Task: estimate the r²SCAN result for orthorhombic Ga6HfTi5 in #71.
Answer: distance between the nearest titanium and gallium atoms 2.76 Å, d_NN(Ti–Ti) 2.79 Å and distance between the nearest hafnium and gallium atoms 2.84 Å

Q: What does r2SCAN+rVV10 give for monoclinic Cr2S6Ta in #12?
A: The distance between the nearest chromium and sulfur atoms is 2.32 Å and the distance between the nearest tantalum and sulfur atoms is 2.42 Å.